PW91 run on TiS₂ [No. 164], +1.5% biaxial strain in the (0001) plane (remark: doubtful) finished: density of states within about 0.2 eV of the Fermi energy = 0.155 states/eV per atom